Computed values

[derived from a calculation of effective masses (r2SCAN on HSE06+D3's structure, without spin-orbit coupling)] alpha-zirconium nitride iodide in Pmmn: mean in-plane m_e* (r²SCAN) = 0.31 m_e
[r2SCAN] CsKO in C2/m: mean in-plane m_e* (r²SCAN) = 0.42 m_e